DFT results

- SmCu2Sn2 intermetallic (P4/nmm, tetragonal): r2SCAN meta-GGA small-sphere absorption in water over the 400–700 nm range 15 μm²/μm³, small-sphere absorption in water over the 700–1350 nm range 6.7 μm²/μm³
- hexagonal YRhGe (P-62m, no. 189): r2SCAN meta-GGA small-sphere absorption in water over the 400–700 nm range 17 μm²/μm³, small-sphere absorption in water over the 700–1350 nm range 6.2 μm²/μm³